crystal & space group & functional & average distance from Pb to its 6 nearest neighbors [angstrom] & average distance from Sn to its 6 nearest neighbors [angstrom] \\
\hline
Cs$_2$SnPbCl$_3$Br$_3$ & Pm, monoclinic & PBE & 2.963 & 2.922 \\
MgSn$_3$PbSe$_3$Te$_2$ & Cm, monoclinic & PBE & 3.151 & 3.123 \\